{"formula": "a-InGaZnO4 (cooling rate 3 K/ps)", "case": "Zn atom (neighbours O at 2.02, 2.06, 2.07 and 2.12 Å; H at 1.72 Å; nearest metal Zn at 2.82 Å; 1.72 Å from the defect) at an O vacancy holding one H (charge +1; as H on metal; the missing O was bonded to 2 Ga and 1 Zn; nearest metals Ga at 1.8 Å, Ga at 2.0 Å, Zn at 2.7 Å, Zn at 2.9 Å and Zn at 3.2 Å)", "xc": "HSE06 ΔSCF on r2SCAN geometries", "remark": "not checked against measurements; a learned potential made the glass; without the cell's charged background, about 0.2 eV higher per unit of positive charge", "Zn 2p XPS binding energy shift vs. the mean over Zn atoms in the defect-free film [eV]": -0.12}
{"formula": "MoSi2", "case": "step along [1-11] on the (110) surface, C11b structure, unreconstructed, one layer high, from the vicinal (2 1 -1) surface with terraces 5.9 Å wide, lowest-energy edge termination in PBEsol at midway chemical potentials, whose least coordinated atom is Si with 5 neighbours, stoichiometric", "xc": "RPBE on rescaled PBEsol geometries", "remark": "such dipoles came out smaller than the few measured ones", "step dipole per period along the edge (positive values lower the work function) [D]": -0.254}
{"formula": "gaseous [AlFCl2]2", "xc": "PBE0-D3(BJ)", "μ [D]": 0.00, "HOMO energy level [eV]": -9.63, "theoretical HOMO–LUMO gap [eV]": 8.40, "zero-point vibrational correction [kJ/mol]": 35.8, "standard molar entropy at 298 K [J/(mol K)]": 428, "harmonic ν̃ of the most intense IR band [1/cm]": 584}
{"formula": "a shorted capacitor of tetragonal (P4mm) PbTiO3 (001) between Pd(001) electrodes", "case": "16 cation planes thick, ending in TiO2 below and PbO above, fcc Pd strained to fit the film, abrupt single-domain model, polarized toward the top interface, planes counted from the interface that the polarization points away from", "xc": "r2SCAN+rVV10", "remark": "not checked against measurements", "polar cation–anion off-centring along the film normal in cation layer 7 [angstrom]": 0.31, "polar cation–anion off-centring along the film normal in cation layer 8 [angstrom]": 0.42, "polar cation–anion off-centring along the film normal in cation layer 9 [angstrom]": 0.31, "polar cation–anion off-centring along the film normal in cation layer 10 [angstrom]": 0.42, "polar cation–anion off-centring along the film normal in cation layer 11 [angstrom]": 0.31, "polar cation–anion off-centring along the film normal in cation layer 12 [angstrom]": 0.42}
{"formula": "α-alumina", "case": "Cu interstitial, ground-state configuration along the migration path", "xc": "r2SCAN", "remark": "the supercell may bias an open shell's anisotropy; not checked against measurements", "lowest of the three principal elastic dipole components, charge +2, Fermi level pinned to the VBM (positive = lattice dilation) [eV]": 6.9, "intermediate principal value of the elastic dipole tensor (positive = expansive) for charge state +2, Fermi level at the VBM [eV]": 10.7, "maximum principal elastic dipole, charge +2, E_F − E_VBM = 0 (positive for expansion) [eV]": 38.8}
{"formula": "thermal ALD of Mo3Si on Si-terminated Mo3Si(110) from MoH2Cp2, then SiHCl3, then H2", "case": "doses: 10 Pa for 2 s then 100 Pa for 10 s then 100 Pa for 10 s, with 5 s purges", "xc": "a mean-field microkinetic model on RPBE//rev-vdW-DF2 (worse than guessing on published processes)", "remark": "this model missed its lab check; growth from the precursor alone may be false; the model has no sink for the precursor's carbon, so any that stays limits growth; some by-products' volatility is assumed; no growth of Mo3Si, with solid Mo2C favoured; that may be false, as this functional puts deposition too far uphill", "net Mo GPC at 400 °C [atoms/nm²]": 0.00, "net Si GPC at 400 °C [atoms/nm²]": 0.00}
{"formula": "clean (100)-oriented TiN surface", "case": "methoxo(methyl)bis(methylcyclopentadienyl)hafnium adsorbed, 1.16 nm² surface unit cell", "xc": "RPBE//r2SCAN+rVV10", "remark": "not checked against measurements", "adsorption energy for molecular (undissociated) adsorption, negative if favourable [eV]": 1.04}
{"formula": "SiO2 on Si3N4 (model 2)", "case": "N atom (bonded to 3 Si at 1.75 to 1.79 Å; 1.8 Å from the defect's centre; 1.3 Å into the amorphous Si3N4 from the interface) at a Si dangling bond (backed by three N) (charge 0; spin moment 1 μB; 2.4 Å into the amorphous Si3N4 from the interface) in a stack", "xc": "PBEsol ΔSCF on HSE06 geometries", "remark": "atoms' shifts narrowly missed their lab check; one small model of the interface; the mean of any spin-split line", "N 1s BE shift (reference: mean peak position inside the amorphous Si3N4, defect absent) [eV]": 0.30}
{"formula": "chlorine solute at the Σ7 CSL symmetric tilt boundary (321)[-111] in fcc rhodium", "case": "Γ = 1/0.81 atoms/nm²", "xc": "RPBE", "remark": "the same calculation in r2SCAN missed its lab check", "segregation energy at the most stable site, relative to a substitutional site in bulk Rh (negative = favorable segregation) [eV]": -1.46}
{"formula": "on Ru(10-11), the step Ru(cyclo-CH2CHCHCHCHCH)(a) → Ru(a) + cyclo-CH2CHCHCHCHCH(a)", "xc": "harmonic transition-state theory on rev-vdW-DF2", "remark": "this method missed its lab check on barriers; the barrier may be too low, as DFT didn't follow the whole path", "log10 k_fwd (s⁻¹) at 200 °C": 6.9, "log10 k_fwd (s⁻¹) at 300 °C": 7.9, "log10 k_fwd (s⁻¹) at 400 °C": 8.7, "log10 k_b (s⁻¹ per site, unit coverages) at 300 °C": 5.9}
{"formula": "NiCl2(10-14)", "case": "reaction Ni(PF3)* + PF3(g) → Ni(PF3)2* at a top Ni atom (originally bonded to 5 Cl), 1.44 nm² cell", "xc": "ωB97M-V//r2SCAN+rVV10", "remark": "not checked against measurements; another spin state is close in energy", "reaction energy of ligand uptake [eV]": 0.61}
{"formula": "polar orthorhombic (Pca21) ZrO2 with Ge on 6.25% of the cation sites", "case": "Zr30Ge2O64 SQS supercell, one configuration, matched to the polar phase's (111) plane at 0% biaxial strain, own lowest-energy orientation", "xc": "r2SCAN", "remark": "not checked against measurements", "theoretical band gap (counting any defect levels) [eV]": 4.3}
{"formula": "stepped Si(001)-2x1:Cl surface, SB steps, rebonded edge structure", "case": "reaction PH3(g) + Cl* → PH2* + HCl(g) (exchange with a surface group; the two bonds swap partners) at a surface Si atom that is rebonded to a step, surface cell area 4.73 nm²", "xc": "RPBE//r2SCAN+rVV10", "remark": "not checked against measurements; includes a rearrangement after desorption", "desorption energy of the gaseous product [eV]": -0.81}
{"formula": "ionizing collision of an electron with a free TiOCl2 molecule producing TiOCl + Cl⁺ + 2e", "xc": "r2SCAN-D4//ωB97X-D3(BJ)", "remark": "not checked against measurements", "0 K thermochemical limit for the reaction [eV]": 17.80}
{"formula": "free-standing (100) film of 5 cation layers cut from body-centred tetragonal (P42/mnm) ZnO", "case": "indexing cell: 5.5 × 5.5 × 3.3 Å, adsorbates: none", "xc": "one-shot HSE06 on r2SCAN+rVV10 orbitals and geometries", "remark": "not checked against measurements; the k-mesh can miss a band edge", "mean electron affinity χ of the two faces, referenced to the bulk conduction band minimum [eV]": 4.55}
{"formula": "single Br atom on freestanding 1L h-BN with one V_N defect", "case": "the relaxed defect's two sides differ, and one is called the upper", "xc": "transition-state theory on rev-vdW-DF2 on r2SCAN+rVV10 geometries", "remark": "not checked against measurements; the atom probably desorbs more easily than it passes; assumes that the spin changes freely; rough, by a factor of ten or more; no tunnelling", "log10 of the rate of crossing the barrier through the sheet in s⁻¹ (from where it lands from above, 25 °C)": -100.9, "log10 of the rate of crossing the barrier through the sheet in s⁻¹ (from where it lands from above, 400 °C)": -38.3}
{"formula": "loss of one H atom from adsorbed CH3CHCH2 to the Co(0001) surface, leaving CH3CCH2* and H*", "xc": "rev-vdW-DF2", "remark": "not checked against measurements", "reaction energy with each species adsorbed separately [eV]": 0.07}
{"formula": "Co(tmeda)Cl2 + AlI2 → Co(tmeda)Cl + AlClI2 with each species adsorbed on Al/Co-terminated CoAl(110)", "case": "tmeda: tetramethylethylenediamine", "xc": "harmonic transition-state theory on RPBE//rev-vdW-DF2", "remark": "an adsorbate has partly split; the barrier may be far too high, as the path may not begin at the reactant's lowest pose; further bonds break past the saddle", "log10 k_b (s⁻¹ per site, unit coverages) at 300 °C": -6.8}
{"formula": "ZrCo2Si2", "sg": "#139", "case": "r2SCAN lattice parameters and atomic positions", "xc": "r2SCAN+SOC + Boltzmann transport with a constant mean free path", "remark": "the same calculation in r2SCAN missed its lab check", "ordinary low-field Hall coefficient R_H for B ∥ a at 295 K (negative for electrons) [×10⁻¹⁰ m³/C]": 0.407, "low-field ordinary R_H (295 K, H ∥ c) [×10⁻¹⁰ m³/C]": -0.008, "directionally averaged low-field Hall coefficient R_0 at T = 295 K [×10⁻¹⁰ m³/C]": 0.269}
{"formula": "NiF2(110) facet", "case": "reaction Ni(CH3)* + F* → Ni vacancy + NiF(CH3)(g) at a top Ni atom (originally bonded to 5 F), surface unit cell of 1.20 nm²", "xc": "RPBE//r2SCAN+rVV10", "remark": "not checked against measurements", "E_des of the etch product [eV]": 1.96}
{"formula": "hydroxylated rutile SnO2(110), with 4.7 terminal OH and 4.7 bridging OH per nm²", "case": "inhibitor layer of (dimethylamino)trimethylsilane (bound by SiMe3(NMe2) + H* → SiC3H9* + C2H7N), 1.29 nm² surface unit cell", "xc": "r2SCAN+rVV10", "remark": "this method missed its lab check on layers' densities and losses; this layer may not form", "number of molecules per unit area at saturation (until sites run out or further molecules gain over 0.5 eV less than the first) [molecules per nm²]": 2.3}
{"formula": "amorphous indium zinc oxide with an atomic In:Zn ratio of 1:2", "case": "O atom (bonded to 1 In and 3 Zn; 3.02 Å from the defect) at interstitial H (charge -1; as H on metal; nearest metals Zn at 1.6 Å, Zn at 1.8 Å, Zn at 2.3 Å, Zn at 3.1 Å and In at 3.3 Å)", "xc": "HSE06 on r2SCAN geometries", "remark": "such values missed their lab check; a learned potential made the glass; usually not the lowest form at this charge; includes a lasting rearrangement of the glass", "¹⁷O C_Q [MHz]": -1.67}
{"formula": "shorted Hf0.5Zr0.5O2-based FeCAP (Pca21 phase, (001) orientation) with CoSi2(001) electrodes terminated by silicon", "case": "ordered-alloy film of 8 cation layers, fluorite-structure CoSi2 strained to the film lattice, monodomain with sharp interfaces, polarization relative to the cubic fluorite phase", "xc": "PBEsol in Quantum ESPRESSO on r2SCAN+rVV10 geometries", "remark": "the same calculation in HSE06 missed its lab check; the electrode is strained by up to 5.1%", "Φ_n (P pointing away from the interface) [eV]": 1.33, "electron barrier Φ_e at the interface with positive bound polarization charge [eV]": 1.25, "p-type SBH (polarization away from the interface) [eV]": 2.70, "Φ_p (P pointing toward the interface) [eV]": 2.78}
{"formula": "unimolecular gas-phase decomposition of MoO(NH2)2 to MoO(NH2) + NH2", "xc": "r2SCAN-D4//ωB97X-D3(BJ)", "remark": "not checked against measurements; a ground state's spin is unsure", "BDE(0 K) [eV]": 3.41}